Simulation summary

## rhombohedral Mn (manganese) (space group R$\bar{3}$m), (0001) face, slab thickness = 9.9 Å
vdW-DF-cx results
average DOS within approximately ±0.2 eV of the Fermi level: 1.284 states/eV per atom

## orthorhombic TmSeO$_{3}$Cl (space group Pnma)
TM results
magnetization M: 0.33 μ_B/atom

## orthorhombic V$_{4}$C$_{3}$ (space group Cmmm), neutral vacant vanadium site (Va$_\text{V}$) (4-fold site), 28 atoms per supercell
DFT-r2SCAN results
average DOS within approximately ±0.4 eV of the Fermi level: 0.566 states/eV per atom

## tetragonal CuWTi$_{2}$ (space group P4/mmm), neutral vacant Cu site (Va$_\text{Cu}$), vs. pure elements, 32 atoms/cell
r²SCAN+D3(BJ)-ATM results
defect formation energy: 1.64 eV

## cubic V$_{4}$MgS$_{8}$ (space group F$\bar{4}$3m), (001) face, slab thickness = 4.9 Å
DFT-r2SCAN results
maximum site-projected spin moment: 1.457 μB

## monoclinic ordered CdS$_{0.2}$Te$_{0.8}$ (space group Cm), Te-site P (P$_\text{Te}$) (site 2 of 4), substituted fraction x = 1/12
SevenNet-l3i5 (machine-learned potential) results
energy of substitution: 0.91 eV

## zinc-blende aluminum nitride, Al-site Co (Co$_\text{Al}$), substituted fraction x = 1/27
DFT (LDA) results
calculated gap between the highest occupied and lowest unoccupied levels: 0.000 eV

## trigonal Au$_{2}$NiSb$_{6}$ (space group P$\bar{3}$1m), (11$\bar{2}$0) face, slab thickness = 13.6 Å
DFT-PBEsol results
surface energy σ: 0.66 J/m2

## tetragonal Ni$_{7}$HfAs$_{2}$ (space group I4/mmm), (100) face, slab thickness = 7.4 Å
DFT-HSE06 results
average DOS within approximately ±0.2 eV of the Fermi level: 0.389 states/eV per atom

## SrCaTe4 (space group P4/nbm), (100) surface, 13.7 Å film
sX-LDA results
calculated lowest direct band-gap energy E$_{dir}$: 1.407 eV

## trigonal Ti$_{6}$Ge$_{2}$Si (space group P31m)
DFT-r2SCAN results
average DOS within approximately ±0.4 eV of the Fermi level: 0.631 states/eV per atom

## cubic SnPdMgLi (space group F$\bar{4}$3m), (110) face, slab thickness = 4.5 Å
r²SCAN+rVV10 results
calculated band gap: 0.00 eV

## triclinic Pt$_{2}$TeSCl$_{4}$ (space group P1)
r²SCAN+rVV10 results
remark: doubtful: two programs disagree under rev-vdW-DF2
hole effective mass (harmonic mean over directions): 1.137 m0

## ZrTi3Ta4Ge4 (space group Amm2)
PET-OMat-S (machine-learned potential) results
mean atomic volume: 17.7 Å³/atom

## orthorhombic TiZr$_{2}$N (space group Immm), (010) face, slab thickness = 6.1 Å
vdW-DF-C09 results
calculated band gap: 0.00 eV

## Bi2SO6 (space group C2/c), (001) surface, 7.8 Å film
DFT-HSE06 results
ionization potential (IP): 7.06 eV

## tetragonal SnAg$_{6}$Sb (space group P4/mmm), neutral vacant Sn site (Va$_\text{Sn}$), 32 atoms per supercell
HISS results
average DOS within approximately ±0.4 eV of the Fermi level: 0.245 states/eV per atom

## NaTl2BiI6 (space group R3), Pb substituting for Tl (site 1 of 2), 25% Pb
TASK results
net spin magnetization integrated over the cell: 1 μB
maximum site-projected spin moment: 0.306 μB

## rhombohedral SnCdPb$_{2}$Te$_{4}$ (space group R3m), (11$\bar{2}$0) face, slab thickness = 11.2 Å
vdW-DF-cx results
conduction band minimum below the vacuum level: 4.14 eV

## orthorhombic Zn$_{2}$HgTe$_{3}$ (space group Imm2), (010) face, slab thickness = 13.2 Å
MACE-MPA-0 (machine-learned potential) results
surface energy σ: 0.19 J/m2

## monoclinic BiS$_{2}$ (bismuth disulfide) (space group C2/m), Bi-site Sb (Sb$_\text{Bi}$) (site 1 of 2), substituted fraction x = 1/12
r²SCAN+D3(BJ) results
unit-cell edge length a: 15.76 Å
b-axis lattice constant: 4.015 Å
lattice parameter c: 11.42 Å
average of the 5 shortest interatomic distances from the doping site: 2.710 Å
relative change in volume per atom: -0.112 %

## monoclinic GaS (gallium(II) sulfide) (space group C2/m)
BEEF-vdW results
calculated band gap: 1.57 eV
experiment: GaS (phase not stated): band gap 2.5 eV (indirect, bulk)

## TaNi5 (space group F-43m)
DFT-PBEsol results
average DOS within approximately ±0.4 eV of the Fermi level: 0.930 states/eV per atom

## trigonal Sc$_{3}$As$_{2}$S (space group P$\bar{3}$m1), (10$\bar{1}$0) face, slab thickness = 13.1 Å
DFT-r2SCAN results
calculated band gap: 0.00 eV

## cubic HgBaKSb (space group F$\bar{4}$3m)
TM results
hole effective mass (harmonic mean over directions): 0.446 m0

## PbSnS3 (space group Pnma), (010) surface, 3.9 Å film
HISS results
calculated band gap: 3.47 eV
experiment: bulk PbSnS3 (orthorhombic, Pnma): band gap 1.05 eV

## tetragonal ZnMgCd$_{2}$Y$_{4}$As$_{4}$O$_{4}$ (space group I$\bar{4}$2m)
DFT (LDA) results
hole effective mass (harmonic mean over directions): 0.377 m0

## trigonal Hg$_{2}$CdTe$_{3}$ (space group P3m1), neutral vacant Hg site (Va$_\text{Hg}$) (site 1 of 4), vs. pure elements, 36 atoms/cell
DFT-HSE06 results
remark: doubtful: it includes the strain energy of another functional's geometry
defect formation energy: 2.44 eV

## tetragonal SnSrS$_{2}$F (space group P4/nmm), (100) face, slab thickness = 3.9 Å
DFT-r2SCAN results
average DOS within approximately ±0.2 eV of the Fermi level: 0.683 states/eV per atom

## BaTiF6, (11-20) film, about 7 Å thick, with H for the outermost F
DFT-r2SCAN results
conduction band minimum below the vacuum level: 3.90 eV

## Zr$_{2}$YCa$_{3}$N$_{6}$, film, in (010) orientation,, ~10 Å thick ({11-20} of the parent hexagonal lattice), outermost Ca replaced by Sr
DFT-HSE06 results
calculated band gap: 0.00 eV

## glaserite-type V$_{2}$YK$_{3}$O$_{8}$
GW (G0W0@HSE06) results
calculated largest energy gap near the Fermi level: 6.355 eV
calculated gap between the highest occupied and lowest unoccupied levels: 6.355 eV